## PbMoF6 (space group R-3)
DFT-HSE06 results
formation energy: -2.57 eV per atom

## RbCd4P2Bi (space group R-3m)
r2SCAN+SOC results
remark: doubtful: it includes the strain energy of another functional's geometry
formation energy: -0.23 eV per atom

## tetragonal Al2Cu2Ti (space group I4/mmm)
r2SCAN+rVV10 results
formation energy: -0.18 eV per atom

## orthorhombic HKSn (space group Ama2)
BEEF-vdW results
formation energy: -0.18 eV per atom

## cubic Cu2SnY (space group Fm-3m)
DFT-PBEsol results
formation energy: -0.40 eV per atom

## monoclinic Al2CFe2La2 (space group C2/m)
DFT (LDA) results
remark: doubtful: it includes the strain energy of another functional's geometry
formation energy: -0.32 eV per atom

## hexagonal Cu3Ir (space group P6_3/mmc)
MACE-MPA-0 (machine-learned potential) results
formation energy: 0.14 eV per atom

## tetragonal S5Sn4 (space group I4/m)
DFT-HSE06 results
formation energy: -0.31 eV per atom

## monoclinic Ag2GeHgSe3Te (space group Cm)
r2SCAN+SOC results
remark: doubtful: it includes the strain energy of another functional's geometry
formation energy: -0.22 eV per atom

## trigonal C2N2TaV3 (space group P3m1)
DFT-r2SCAN results
formation energy: -0.72 eV per atom

## Mg2Si3 (space group Pnnm)
TPSS results
formation energy: 0.25 eV per atom

## orthorhombic chromium monocarbide (CrC) (space group Cmcm)
DFT (LDA) results
remark: doubtful: it includes the strain energy of another functional's geometry
formation energy: 0.20 eV per atom

## PbMgSnS3 (space group P3m1)
DFT-r2SCAN results
remark: doubtful: it includes the strain energy of another functional's geometry
formation energy: -0.86 eV per atom

## tetragonal BeTe2Zn (space group P-4m2)
r2SCAN+D4 results
remark: doubtful: it includes the strain energy of another functional's geometry
formation energy: -0.50 eV per atom

## Y3BiO7 (space group Cmcm)
BLYP results
remark: doubtful: it includes the strain energy of another functional's geometry
formation energy: -2.85 eV per atom

## tetragonal HNSr (space group I4mm)
DFT-HSE06 results
formation energy: -0.70 eV per atom